Simulation summary

1. IrSi [Pnma], self-supporting film (orientation (001), thickness 1.88 nm), slab of 24 atomic layers cleaved to leave Si 0.89 Å above the underlying Ir plane on each face: PBEsol on rescaled r²SCAN geometries (remark: not checked against measurements) excess energy over the bulk crystal (0 K) 0.231 eV/atom, excess energy per nominal surface area (0 K) 2.48 J/m²
2. Hf0.25Zr0.75O2 with the monoclinic P21/c structure, Sr acceptors on 6.25% of the cation sublattice, O-site vacancies (3.12%) providing charge compensation, fully relaxed Zr23Hf7Sr2O62 supercell, one special quasi-random structure: r²SCAN+rVV10 mean static permittivity (at fixed strain) 19.2, lowest principal static permittivity (at fixed strain) 16.0, middle principal static permittivity (at fixed strain) 20.4, highest principal static permittivity (at fixed strain) 21.3
3. α-cristobalite SiO2(101) with 4.9 single silanols per nm², band of the rock of CH2 bonded to two C (the higher in wavenumber of 2 such; one mode per cell) at the reacting site after the step Ru(chd)(CO)3 → Ru(chd)(CO)2* + CO (chd = 1,3-cyclohexadiene), 1.6 nm² cell: rev-vdW-DF2 (remark: not checked against measurements; the product may have lower forms) infrared intensity (per cell, field normal to the surface) 2.6 km/mol
4. ZnInGaO4 [R3m], cobalt-for-indium substitution (CoIn): r²SCAN with HSE06 band edges (remark: a further charge may be stable; this method missed its lab check) highest stable charge 1 e, lowest stable charge -1 e
5. GaAlSb2 [P-4m2], Sc on Ga's site, an ordered alloy: DD-RSH-CAM only stable charge 0.00 e
6. non-crystalline In–Ga–Zn oxide with [In]:[Ga]:[Zn] = 1:1:4, O atom (of those within 4 Å) whose 1s level changes most at an O vacancy (charge +2): r²SCAN with a full core hole (remark: such values missed their lab check; a learned potential made the glass; some sites include a lasting rearrangement of the glass) onset of the O K-edge absorption (where the cross-section reaches 0.25 Mb, with 1 eV broadening, calibrated to ZnO's measured peak, mean over 24 sites) 531.93 eV, onset of the O K-edge absorption (where the cross-section reaches 0.25 Mb, with 1 eV broadening, calibrated to ZnO's measured peak, lowest of 24 sites) 531.12 eV, onset of the O K-edge absorption (where the cross-section reaches 0.25 Mb, with 1 eV broadening, calibrated to ZnO's measured peak, highest of 24 sites) 533.11 eV, scatter (1σ) of the onset of the O K-edge absorption (over 24 sites) 0.51 eV, onset of the O K-edge absorption (where the cross-section reaches 0.25 Mb, with 1 eV broadening, calibrated to ZnO's measured peak, mean over the 4 sites where it's bonded to 1 Ga and 3 Zn) 532.26 eV, onset of the O K-edge absorption (where the cross-section reaches 0.25 Mb, with 1 eV broadening, calibrated to ZnO's measured peak, mean over the 5 sites where it's bonded to 1 In, 1 Ga and 1 Zn) 531.68 eV
7. surface reaction HCOOH(ads) → CHOH(ads) + O(ads) on Cp-covered Ru(0001) (1.9 Cp nm⁻²), surface cell area 1.59 nm²: r²SCAN+rVV10//rev-vdW-DF2 (remark: the same calculation in rev-vdW-DF2 missed its lab check on clean surfaces' barriers; an adsorbed state may be short-lived) reverse activation barrier from the separately adsorbed products 1.42 eV
8. β-phase Si3N4(0001) at coverages of 6.0 NH2 nm⁻² and 6.0 NH nm⁻², reaction N-AlMeCl* + N2H4 → N-AlCl(NHNH2)* + CH4 (co-reactant's ligand exchange; following N-H* + AlMe2Cl → N-AlMeCl* + CH4; the grafted Al is bonded to one N and two NH2 of the surface), 1.50 nm² supercell: rev-vdW-DF2//r²SCAN+rVV10 (remark: r2SCAN+rVV10 missed its lab check on barriers) activation barrier (from the adsorbed state) 1.37 eV, transition-state energy (relative to the separated reactants) 0.83 eV, reverse barrier (from the adsorbed products) 1.67 eV
9. amorphous Ga-Zn-O with Ga:Zn = 1:2, O atom (bonded to 4 Zn at 1.90 to 2.07 Å), quenched structure 6, no defects: LAK on r²SCAN geometries (remark: such values missed their lab check; a learned potential made the glass) quadrupole coupling C_Q of ¹⁷O 1.48 MHz
10. bare Ag(111), ordered monolayer of the amine C4H11N (R-NH2 → RNH2*, R = butyl), 3.97 molecules per nm², 2 per cell: rev-vdW-DF2 (remark: not every molecule is bonded to the surface) number of gauche bonds in the tails 0 per cell, mean number of bonds to the surface 0.5 per molecule, bond length from the molecule's N to the surface's Ag 2.38 Å
11. orthorhombic Hf0.5Zr0.5O2(100) on amorphous SiO2, interstitial H (charge -1; 0.4 Å into the amorphous SiO2 from the interface; nearest its centre are H at 0.0 Å, Si at 1.6 Å and Zr at 2.1 Å) in a stack: PBEsol on HSE06 geometries (remark: atoms' shifts narrowly missed their lab check; one small model of the interface; the alloy is an ordered stand-in) initial-state Si 2p binding-energy shift caused by the defect (one atom 1.6 Å from the defect's centre) -0.43 eV, initial-state Zr 3d binding-energy shift caused by the defect (one atom 2.1 Å from the defect's centre) -0.34 eV
12. orthorhombic Hf0.5Zr0.5O2 MIM structure with W(001) electrodes, O atom (bonded to 2 Zr at 2.02 to 2.15 Å and 1 Hf at 2.29 Å; 2.1 Å from the defect's centre; 4.0 Å into the orthorhombic Hf0.5Zr0.5O2 from the electrode's outer plane that the polarization points towards) at an O vacancy (2.0 Å into the orthorhombic Hf0.5Zr0.5O2 from the electrode's outer plane that the polarization points towards) in a stack: LAK ΔSCF on r²SCAN geometries (remark: atoms' shifts narrowly missed their lab check; one small model of the interface) core-level O 1s binding-energy shift (relative to the same atom without the defect) -0.10 eV
13. non-crystalline In–Ga–Zn oxide with [In]:[Ga]:[Zn] = 1:4:1, Zn atom (neighbours O at 1.92, 1.99 and 2.00 Å; H at 1.78 Å; nearest metal In at 2.90 Å; 1.78 Å from the defect) at interstitial H (charge -1; as H on metal; nearest metals Zn at 1.8 Å, In at 1.9 Å, Ga at 2.9 Å, Zn at 2.9 Å and In at 3.1 Å): HSE06 ΔSCF on r²SCAN geometries (remark: not checked against measurements; a learned potential made the glass; usually not the lowest form at this charge; without the cell's charged background, about 0.2 eV higher per unit of positive charge) core-level Zn 2p binding-energy shift (relative to its element's mean in the defect-free film) 0.01 eV
14. bare Pnma-NiSi(010) (shortest cell edge along b), surface Ni atom (bonded to 4 Si, and to I and Ti of the adsorbate; 0.2 Å above the adsorbate-free surface's top heavy atom) beside intact adsorbed TiI4, coverage 0.89 × 10¹⁴ cm⁻²: RPBE ΔSCF on r²SCAN+rVV10 geometries (remark: its lab check passed, but had no case like this; the thin slab distorts; the surface is metastable, as it has a lower form; partly dissociated, with a bond stretched by over 18%; its calibration, in a metal, may not carry over; at best metastable, as a reacted form is lower) core-level Ni 2p3/2 binding energy (from the Fermi level, calibrated to one measured line) 853.07 eV
15. α-Al2O3 [R-3c], Ca on Al's site next to Hf on Al's site, charge +1, spin 1/2, about C1 symmetry: r²SCAN on HSE06 geometries net spin on all the Al atoms -0.01 electrons, net spin on all the Ca atoms 0.02 electrons, net spin on all the Hf atoms 0.00 electrons, net spin on all the O atoms 1.00 electrons
16. MoP [P-6m2], vacancy-assisted cadmium migration, substitutional on the P site, paired with V_P: optB86b-vdW on r²SCAN geometries (remark: the same calculation in r2SCAN missed its lab check) activation energy of diffusion at a fixed vacancy concentration 1.76 eV
17. w-AlN, germanium–zirconium defect pair (GeAl–ZrAl), charge +1, spin 1/2, about Cs symmetry, nucleus: N with 1 Ge at 1.89 Å and 3 Al at 1.91 to 1.93 Å, 5.02 Å from the atom with the most spin: hybrid DFT (HSE06) (remark: this charge is never the stable one) isotropic ¹⁴N hyperfine coupling a 4.78 MHz, axial ¹⁴N hyperfine coupling b (A∥ = a + 2b) 0.37 MHz, quadrupole coupling eQVzz/h of ¹⁴N 1.80 MHz, field-gradient asymmetry η 0.00, net spin on the atom (in its Voronoi cell) 0.008 electrons, net s spin on the atom (in its PAW sphere) 0.002 electrons
18. Si(100)-(2×1)-H phase with all dimers doubly occupied as H–Si–Si–H, band of the Ru-C stretch of CH bonded to two C and Ru (mixed with the skeletal bend at CH bonded to two C and Ru; one mode per cell) at the reacting site after the step Si-H* + Ru(EtCp)(dmpd) → Si-Ru(EtCp)* + Hdmpd (dmpd = 2,4-dimethylpentadienyl), cell area 1.2 nm²: rev-vdW-DF2 (remark: the product may have lower forms) mean length of the stretching bonds 2.158 Å
19. Re ad-cluster of 2 atoms on a freestanding MoS2 sheet one layer thick, lacking one in 16 of its top S atoms, adsorption only, no surface reaction: rev-vdW-DF2 (remark: the same calculation in r2SCAN+rVV10 missed its lab check; only one of the forms has an atom in the vacancy; rests on an intact structure that is metastable against reacting with the surface; the flat form isn't level) energy of the heaped or upright form less the flat-lying form 2.84 eV
20. surface reaction CH4_ads → CH3_ads + H_ads on single-crystal Ir(100): harmonic transition-state theory on rev-vdW-DF2 (remark: this method missed its lab check on barriers) log10 of the forward rate constant in s⁻¹ (200 °C) 8.2, log10 of the forward rate constant in s⁻¹ (300 °C) 8.6, log10 of the forward rate constant in s⁻¹ (400 °C) 9.0, log10 of the backward rate constant in s⁻¹ (300 °C, per site at unit coverages) 7.1, log10 of the reaction probability per collision from the gas (300 °C) -2.7
21. amorphous In-Ga-Zn oxide (In:Ga:Zn = 2:1:3), O atom (bonded to 4 In; 3.71 Å from the defect) at interstitial H (charge -1; as a hydroxyl; nearest metals In at 2.3 Å, In at 2.5 Å, Zn at 2.5 Å, Zn at 2.6 Å and Zn at 2.7 Å): LAK on r²SCAN geometries (remark: such values missed their lab check; a learned potential made the glass; metals trap two of the electrons, and in HSE06 such forms are almost never as stable as charge +1) quadrupole coupling C_Q of ¹⁷O -1.26 MHz
22. amorphous In-Zn-O with In:Zn = 1:2, O atom (neighbours Zn at 1.98 Å (which has 4 O), Zn at 2.04 Å (4 O), Zn at 2.06 Å (4 O), In at 2.17 Å (6 O)), quenched structure 7, no defects: HSE06 ΔSCF on r²SCAN geometries (remark: not checked against measurements; a learned potential made the glass) core-level O 1s binding-energy shift (relative to its element's mean in the defect-free film) 0.17 eV
23. Zn-Ge codoped zincblende GaN with 4.17% and 4.17% of the cations replaced, respectively, fully relaxed Ga44Zn2Ge2N48 supercell, one special quasi-random structure: r²SCAN+rVV10 volume per cation site 22.64 Å³
24. BN [F-43m], C on N's site next to O on N's site, charge +1, spin 1/2, about C1 symmetry, nucleus: C with 4 B at 1.53 to 1.72 Å, part of the defect and with the most spin: r²SCAN on HSE06 geometries net spin on the atom (in its Voronoi cell) 0.304 electrons
25. the transition state of the gas-phase reaction CoCp(CO)2 + SiF(OSiH3)3 → CoF(CO)2 + Si(OSiH3)3(cyclo[CHCHCHCHCH]), triplet path, step 2 of 2; second reactant: a molecular model of a fluoride; surface modeled: silica: ωB97X-D3(BJ) (remark: another of the model's groups binds in the highest saddle, which may lie too low) magnitude of the imaginary frequency 79 cm-1, total Hirshfeld charge on the first reactant's atoms 0.33 e, net spin population on the first reactant's atoms 1.91
26. clean In0.5Ga0.5As(110), Si atom (bonded to 2 N and 2 C) of intact adsorbed SiMe2(NMe2)2, coverage 0.69 × 10¹⁴ cm⁻²: r²SCAN+rVV10 (remark: the alloy is an ordered stand-in) shortest bond length Si-N 1.71 Å, longest bond length Si-N 1.82 Å, shortest bond length Si-C 1.86 Å, longest bond length Si-C 1.87 Å, height above the adsorbate-free surface's top heavy atom 3.2 Å
27. β-Ga2O3 [C2/m], Zn on Ga's site next to interstitial Li, charge +1, spin 1/2, on the Ga site with 4 O at a mean 1.84 Å, about C1 symmetry, nucleus: Ga with 4 O at 1.82 to 1.88 Å, 3.12 Å from the atom with the most spin: hybrid DFT (HSE06) (remark: the isotropic part lacks core polarization) isotropic ⁶⁹Ga hyperfine coupling a -33.4 MHz, axial ⁶⁹Ga hyperfine coupling b (A∥ = a + 2b) 0.69 MHz
28. H loss from SiHCl3* to give SiCl3* and H* on the Si-terminated (10-12) facet of NbSi2 already carrying 13.7 Si adatoms per nm², surface cell area 1.53 nm²: harmonic transition-state theory on RPBE//rev-vdW-DF2 (remark: the layer has a lower arrangement that the search missed; the surface itself rearranges; may be too fast, as any rise to the separated fragments isn't counted) log10 of the reaction probability per collision from the gas (300 °C) -12.9
29. NaCl-type AlN with magnesium substituting for 6.25% of the cations and charge-balancing vacancies at 2.08% of the nitrogen positions, fully relaxed Al45Mg3N47 supercell, one special quasi-random structure: r²SCAN+rVV10 mean Bader charge of Al 2.54 e, mean Bader charge of Mg 1.71 e, mean Bader charge of N -2.54 e
30. hexagonal La2O3 [P-3m1], N on O's site next to Zr on La's site, charge +3, spin 1/2, on the O site with 4 La at a mean 2.39 Å, about C1 symmetry, nucleus: La with 6 O at 2.33 to 2.74 Å and 1 N at 2.57 Å, 2.57 Å from the atom with the most spin: DD-PBE0 on HSE06 geometries (remark: the isotropic part lacks core polarization) isotropic ¹³⁹La hyperfine coupling a -9.35 MHz, axial ¹³⁹La hyperfine coupling b (A∥ = a + 2b) 1.55 MHz
31. non-crystalline In–Ga–Zn oxide with [In]:[Ga]:[Zn] = 2:3:1, O atom (bonded to 1 In and 2 Ga; 2.98 Å from the defect) at an O vacancy (charge 0; the missing O was bonded to 1 In and 2 Ga; nearest metals Ga at 1.7 Å, Ga at 1.8 Å, In at 2.6 Å, In at 3.2 Å and Zn at 3.5 Å): DFT (r2SCAN) (remark: such values missed their lab check; a learned potential made the glass) quadrupole coupling C_Q of ¹⁷O 4.19 MHz, field-gradient asymmetry η 0.44
32. amorphous In-Ga-O with In:Ga = 1:2, In atom (neighbours O at 2.06, 2.15, 2.18, 2.19, 2.20 and 2.29 Å; nearest metal Ga at 3.00 Å; 3.15 Å from the defect) at interstitial H (charge +1; as a hydroxyl; nearest metals Ga at 2.5 Å, Ga at 2.6 Å, Ga at 2.8 Å, Ga at 2.9 Å and In at 3.1 Å): LAK ΔSCF on r²SCAN geometries (remark: not checked against measurements; a learned potential made the glass; includes a lasting rearrangement of the glass; without the cell's charged background, about 0.2 eV higher per unit of positive charge) core-level In 3d binding-energy shift (relative to its element's mean in the defect-free film) -0.18 eV